With DFT-r2SCAN, we obtain for Zr replacing Si in hafnium orthosilicate (I41/amd) (remark: this charge state isn't settled) a r_min(Zr–O), charge state q = +3 of 1.91 Å, an off-center distance of the Zr dopant, charge state +3 of 1.36 Å, a r_min(Zr–O), charge state q = 0 of 1.90 Å, an off-center distance of the Zr dopant, charge state 0 of 0.00 Å, a r_min(Zr–O), charge state q = -2 of 1.92 Å and an off-center distance of the Zr dopant, charge state -2 of 0.40 Å.